TiTa5Ir2 [P-4m2, #115]
functional: PBEsol + SOC
temperature coefficient of resistivity at 300 K: 0.36 % per K
specific electrical resistance at 77 K: 4.0 uOhm cm
electrical resistivity ρ at 300 K of a 8 nm wire oriented along the most favourable of the three axes: 35 uOhm cm
current-weighted electron mean free path at 300 K: 6.3 nm
Drude scattering time τ at 300 K: 13 fs
Wiedemann–Franz estimate of κe at T = 300 K: 28 W/m·K

Hf7ZrO16 [P1], at 300 K
functional: r2SCAN
50% quantile of the κL-weighted phonon frequency distribution: 63 cm⁻¹
90% quantile of the κL-weighted phonon frequency distribution: 202 cm⁻¹

PdInF6 [P-1, #2]
functional: r2SCAN
per-axis rms displacement of Pd atoms from equilibrium at 0 K: 0.035 Å
per-axis rms displacement of In atoms from equilibrium at 0 K: 0.037 Å
per-axis rms displacement of F atoms from equilibrium at 0 K: 0.066 Å

SrY2Si3O10 [P-1], holes
functional: HSE06 + SOC
remark: The holes are so heavy that they may hop rather than move in bands, which the calculation assumes
largest ratio of power factor to scattering time at 300 K: 5.8 ×10¹⁰ W/(m K² s)
largest ratio of power factor to scattering time at 600 K: 7.1 ×10¹⁰ W/(m K² s)
largest ratio of power factor to scattering time at 900 K: 7.9 ×10¹⁰ W/(m K² s)